Calculated properties

tetragonal U2Pd2Sn (space group P4/mbm), (100) facet, 3.7 Å film
functional: GAM
remark: doubtful
work function: 3.6 eV

BaMgAuAg (space group R3m), (11-20) surface, 9.5 Å film
functional: r²SCAN
density of states within about 0.2 eV of the Fermi level: 0.520 states/eV per atom

AlB2-type yttrium diboride, substitutional Ba impurity at the Y site (BaY), 1 in 8
functional: r²SCAN
lattice constant a: 3.314 Å
lattice constant c: 3.979 Å
mean distance from the doped site to its 12 nearest neighbours: 2.868 Å
change in volume per atom: 3.834 %

Mn2Co4Ga2C, (101) film, about 8 Å thick (on the ordered crystal's own axes), with Fe for the outermost Co
functional: GGA-PBEsol
density of states within about 0.2 eV of the Fermi level: 0.953 states/eV per atom
spin polarisation near the Fermi level: -29.61 %
largest spin moment on one atom: 2.522 μB

orthorhombic ScAsTe (space group Pnma), (010) facet, 7.8 Å film
functional: HISS
calculated band gap: 1.0 eV

tetragonal ordered Mg0.5Zn0.5O (space group P-4m2), (100) facet, 4.9 Å film
functional: HSE
electron affinity: 2.9 eV

L10 VIr (space group P4/mmm), substitutional Pb impurity at the Ir site (Pb(Ir)), 1 in 16
functional: PET-OMat-S (machine-learned potential)
substitution energy: 2.3 eV

rhombohedral SnSb2Te4 (space group R-3m), substitutional Hf impurity at the Sn site (HfSn), 1 in 4
functional: r²SCAN
remark: doubtful: it includes the strain energy of another functional's geometry
substitution energy: -0.3 eV

orthorhombic Y5Ni2As (space group Fmmm), neutral As interstitial (As(i)), 32-atom cell
functional: GGA-PBEsol
density of states within about 0.4 eV of the Fermi level: 0.908 states/eV per atom

MnNi3Zn2 (space group P-3m1), Al substituting for Ni (next to 1 Mn and 7 Zn), 1 in 18
functional: PBEsol+DMFT
largest lasting moment of a d shell in the paramagnet: 3.473 μB
largest instantaneous moment of a d shell: 3.629 μB

orthorhombic Ti4Ni2P3 (space group Amm2), (010) facet, 16.1 Å film
functional: r²SCAN
surface energy: 2.2 J/m2

CmO2 (space group Fm-3m), (311) surface, 9.7 Å film
functional: r²SCAN
remark: doubtful: it includes the strain energy of another functional's geometry
surface energy: 1.6 J/m2